First-principles data

B20 cobalt monosilicide (space group P213)
functional: vdW-DF
lowest optical phonon frequency at Γ (imaginary shown as negative): 151.4 1/cm